Computed values

α-cristobalite SiO2(101) with 4.9 single silanols per nm², surface O atom (bonded to H and Si, and to Hf of the adsorbate; 0.1 Å above the adsorbate-free surface's top heavy atom) beside the adsorbed product of the step Ge-O-H* + Hf(NMe2)4 → Ge-O-Hf(NMe2)3* + HNMe2 (earlier: GeCl4 binds at O-H and loses Cl as HCl, then H2O replaces the grafted group's Cl with OH, releasing HCl (three times)), coverage 0.61 per nm²
functional: r2SCAN ΔSCF on r2SCAN+rVV10 geometries
remark: its lab check passed, but had no case like this; the product may have lower forms
core-level O 1s binding energy (from the vacuum level of the adsorbate-free surface, calibrated to one measured line): 538.92 eV
core-level O 1s binding-energy shift (relative to the substrate's own line): 0.95 eV
initial-state part of the O 1s shift (relative to the substrate's own line): 0.87 eV
final-state (screening) part of the O 1s shift (relative to the substrate's own line): 0.08 eV

amorphous Al2O3 with 7.2 OH per nm², surface O atom (bonded to H and 2 Al; donating an H bond to O; 1.3 Å below the surface's top heavy atom)
functional: PBEsol ΔSCF on r2SCAN+rVV10 geometries
remark: one small patch, and a learned potential made the glass; the surface is metastable, as it has a lower form
core-level O 1s binding energy (from the vacuum level, calibrated to one measured line): 537.29 eV
core-level O 1s binding-energy shift (relative to the substrate's own line): 1.25 eV

bare CoSi2(111), ending in a Si-Co-Si trilayer, O atom (bonded to 2 Si of the surface) of reacted O3 (split into 2 × O (on Si) and O (on Co and Si)), coverage 0.91 per nm²
functional: RPBE ΔSCF on r2SCAN+rVV10 geometries
remark: its lab check passed, but had no case like this; other products may be lower
core-level O 1s binding energy (from the Fermi level, calibrated to one measured line): 530.89 eV

surface-hydroxylated m-HfO2(-111) (2.3 OH_t and 2.3 OH_br per nm²), surface O atom (bonded to 2 Hf, and to Hf of the adsorbate; 0.6 Å below the adsorbate-free surface's top heavy atom) beside the adsorbed product of the step O-H* + HfBr4 → O-HfBr3* + HBr, θ = 0.76 nm⁻²
functional: r2SCAN ΔSCF on r2SCAN+rVV10 geometries
remark: its lab check passed, but had no case like this; the product may have lower forms
core-level O 1s binding energy (from the vacuum level of the adsorbate-free surface, calibrated to one measured line): 535.07 eV
core-level O 1s binding-energy shift (relative to the substrate's own line): -0.14 eV
initial-state part of the O 1s shift (relative to the substrate's own line): -0.13 eV
final-state (screening) part of the O 1s shift (relative to the substrate's own line): -0.01 eV

Ru(0001)-(2×2) with 0.25 ML of O in hcp sites, surface O atom (bonded to 2 Ru, and to Si of the adsorbate; 0.6 Å above the adsorbate-free surface's top heavy atom) beside reacted SiCl4 (split into Cl2Si (on O and Ru) and 2 × Cl (on Ru)), θ = 0.99 nm⁻²
functional: RPBE ΔSCF on r2SCAN+rVV10 geometries
remark: its lab check passed, but had no case like this; other products may be lower
core-level O 1s binding energy (from the Fermi level, calibrated to one measured line): 529.94 eV

bare anatase TiO2(101), O atom (bonded to H and C, and to Ti of the surface) of intact adsorbed MeOH, coverage 0.86 per nm²
functional: PBEsol ΔSCF on r2SCAN+rVV10 geometries
core-level O 1s binding energy (from the vacuum level of the adsorbate-free surface, calibrated to one measured line): 539.19 eV
core-level O 1s binding-energy shift (relative to the substrate's own line): 3.52 eV

OH-terminated m-ZrO2(-111) (4.5 bridging OH nm⁻²), surface O atom (bonded to H and Zr, and to Hf of the adsorbate; 0.4 Å above the adsorbate-free surface's top heavy atom) beside the adsorbed product of the step O-H* + HfCl4 → O-HfCl3* + HCl, θ = 0.75 nm⁻²
functional: r2SCAN ΔSCF on r2SCAN+rVV10 geometries
remark: its lab check passed, but had no case like this; the product may have lower forms
core-level O 1s binding energy (from the vacuum level of the adsorbate-free surface, calibrated to one measured line): 536.55 eV
core-level O 1s binding-energy shift (relative to the substrate's own line): 1.89 eV
initial-state part of the O 1s shift (relative to the substrate's own line): 0.87 eV
final-state (screening) part of the O 1s shift (relative to the substrate's own line): 1.02 eV

clean Ir(111), O atom (bonded to C, and to Ir of the surface) of intact adsorbed HCOOH, θ = 0.98 nm⁻²
functional: RPBE ΔSCF on r2SCAN+rVV10 geometries
core-level O 1s binding energy (from the Fermi level, calibrated to one measured line): 532.16 eV

Si3N4(0001) (β phase, NH2: 6.0 nm⁻², NH: 6.0 nm⁻²), O atom (in C6H15O3Si; bonded to C and Si; accepting an H bond from N; one of 3 alike) of the adsorbed product of the step N-H* + Si(OEt)4 → N-Si(OEt)3* + EtOH, θ = 0.67 nm⁻²
functional: HSE06 ΔSCF on r2SCAN+rVV10 geometries
remark: its lab check passed, but had no case like this; the product may have lower forms
core-level O 1s binding energy (from the vacuum level of the adsorbate-free surface, calibrated to one measured line): 536.31 eV

monoclinic HfO2(010) sandwiched between W(110) electrodes with 5.6 additional O atoms/nm², O atom (bonded to 2 Hf at 2.02 to 2.05 Å and 1 W at 2.05 Å; 1.9 Å into the monoclinic HfO2(010) from the electrode's outer plane) in a stack
functional: PBEsol ΔSCF on r2SCAN geometries
remark: atoms' shifts narrowly missed their lab check; one small model of the interface; the oxide's binding energies are probably too high
core-level O 1s binding energy (from the Fermi level, calibrated to one measured line): 530.98 eV

Mo(110) with half a monolayer of O adsorbed at three-fold hollows in a (2×1) pattern, O atom (bonded to S) of intact adsorbed MeSO3H, θ = 0.89 nm⁻²
functional: RPBE ΔSCF on r2SCAN+rVV10 geometries
remark: its lab check passed, but had no case like this; at best metastable, as a reacted form is lower
core-level O 1s binding energy (from the Fermi level, calibrated to one measured line): 532.22 eV

2×1-reconstructed Si(100) slab with both atoms of every dimer singly H-terminated, O atom (in O2S; bonded to S) of reacted SO2 (inserted into a surface Si-Si bond), θ = 0.85 nm⁻²
functional: r2SCAN ΔSCF on r2SCAN+rVV10 geometries
remark: its lab check passed, but had no case like this; other products may be lower
core-level O 1s binding energy (from the vacuum level of the adsorbate-free surface, calibrated to one measured line): 535.25 eV